DFT results

Formula	Space group	Theory	G<sub>H</sub> [GPa]	Aggregate Young's modulus Y (VRH) [GPa]	Elastic stiffness coefficient c<sub>11</sub> [GPa]	Elastic stiffness coefficient c<sub>12</sub> [GPa]	Elastic stiffness coefficient c<sub>13</sub> [GPa]	Elastic stiffness coefficient c<sub>33</sub> [GPa]
AuNiPdTi	#119	EAM (force field)	34.57	95.64	159.9	126.5	126.0	154.2